- Mg$_{4}$AgCu [I422], (100)-oriented surface, 9.7 Å thick film: PBEsol surface energy 1.07 J/m2